a V_Si-4H complex near the HfO2/Si(001) interface (3.1 Å into the silicon from its upper (001) interface with HfO2 (interface 1)) was studied in r²SCAN (remark: one site in one model; includes a wider rearrangement of the stack; its rebonding leaves an atom further out short of a bond; not checked against measurements), where its E_bind (positive = bound) referenced to 4 H atoms in vacuum, E_F = (E_VBM + E_CBM)/2 of Si equals 11.68 eV.